DFT results

1. monoclinic sodium bismuth indium oxide (Na4BiInO6) (space group C2, No. 5): r²SCAN first-order pressure coefficient of the electronic gap 43.2 meV/GPa, theoretical derivative of the band gap with respect to ln V -3.50 eV, theoretical rate of change of the minimum vertical gap with the natural logarithm of volume -3.58 eV, bulk modulus (K) 80.9 GPa